Simulation summary

formula; symmetry; theory; remark; ΔEf [eV/atom]
Fe2CoAl; F-43m; r2SCAN meta-GGA; doubtful; -0.2
Co2AgCu; R-3m; PET-OMat-S (machine-learned potential); -; 0.3
PbZrO3 (PZO); R-3; HSE06 hybrid DFT; doubtful: it relaxed to a cell whose proportions differ from the given one's by over 8%; -2.6
HfTiMoNi; P4mm; GGA-PBEsol; -; -0.3
ordered ScTe0.5Se0.5; R3m; DFT-LDA; doubtful: it includes the strain energy of another functional's geometry; -1.5
Ag4Al3; Cm; MACE-MPA-0 (machine-learned potential); -; -0.1
SrMg5In6; Cmmm; DFT-LDA; doubtful: it includes the strain energy of another functional's geometry; -0.2
MoTlOI4; C2; r2SCAN meta-GGA; "not the ground state; doubtful: it includes the strain energy of another functional's geometry"; -0.9
GdYSc2O6; Pmn21; HSE06 hybrid DFT; -; -3.7
Pd3Se; I-4; TM; doubtful: it includes the strain energy of another functional's geometry; -0.2
CuNi2In; Cmcm; r2SCAN meta-GGA; -; -0.1
ordered In0.875Ga0.125As0.75Sb0.25; Pm; DFT-LDA; doubtful: it includes the strain energy of another functional's geometry; -0.2
ZrTi3Se12; Cm; r2SCAN+D3(BJ); -; -1.0
Ti6Ga2As; P-62m; r2SCAN meta-GGA; -; -0.6
Rh8Pd; I4/mmm; rVV10; doubtful: it includes the strain energy of another functional's geometry; 0.1
HfTa2Al2; P4/mbm; BLYP; doubtful: it includes the strain energy of another functional's geometry; -0.2
SrZn2InGa; Imm2; MACE-MPA-0 (machine-learned potential); -; -0.3
ZnBi2O6; P-31m; DFT-LDA; doubtful: it includes the strain energy of another functional's geometry; -0.9
Pb4CdTe3S2; Imm2; MACE-MPA-0 (machine-learned potential); -; -0.4
ordered PtS1.5Te0.25Se0.25; Cm; revTPSS; doubtful: it includes the strain energy of another functional's geometry; -0.3
Ta4VMo; P4/mmm; HSE06 hybrid DFT; doubtful: it includes the strain energy of another functional's geometry; -0.1
TiCu2Ni3; Imm2; optB88-vdW; -; -0.2
TaRuAu; I4mm; GGA-PBEsol; -; -0.2
ordered Mg0.2Hg0.8Se0.6S0.2Te0.2; C2221; MS1; doubtful: it includes the strain energy of another functional's geometry; -0.4